* MgPd₆Sb (magnesium palladium antimonide) (Fm3̄m), (100) surface: r²SCAN surface formation energy 1.5 J/m^2
* Nb-Co-Ru compound NbCoRu (P6₃/mmc): r²SCAN volume per atom 14 Å3/atom
* Ca-Pd-Be compound Ca₂Pd₆Be (Fm3̄m): r²SCAN calculated E_gap 0.0 eV
* C6H8N4S (C2/c), (111) surface: r2SCAN+rVV10 surface formation energy 0.2 J/m^2
* Y₃N₂ (yttrium nitride) (R3̄m): r2SCAN+rVV10 ρ 5.34 g/cm3, decomposition energy ΔEd (compound minus competing phases) 32 meV/atom, cohesion energy 6.12 eV/atom, electronic density of states at the Fermi level N(EF) 0.39 per eV per atom
* Sr-La-Pt compound SrLa₄Pt₄ (I4/m): r²SCAN net spin moment 0.0 μB per atom
* Hf₄N₃ (hafnium nitride) (R3m): r2SCAN+rVV10 largest site-resolved magnetic moment 0.10 Bohr magnetons, Js 0.09 T, spin polarization ratio at the Fermi energy (absolute value) 69 %
* Mn9FeCo8Al18 (C2/m): GGA-PBEsol formation energy -0.4 eV/atom
* scheelite-type BaMoO4 (I41/a), (001) surface: band alignment in G0W0 (on r2SCAN's bands) E_vac − E_VBM at the G0W0 level 8.47 eV, one-shot GW electron affinity at the most stable facet 1.98 eV
* perovskite SrBiO₃: r2SCAN, at 0 K, by one route Ps 0 μC/cm2
* AgAu(CN)₄ (P2/c): r²SCAN shear modulus of elasticity 5 GPa, Young's modulus 14 GPa
* Fe-Al compound Fe₈Al (I4/mmm), (110) surface: r²SCAN surface formation energy 2.3 J/m^2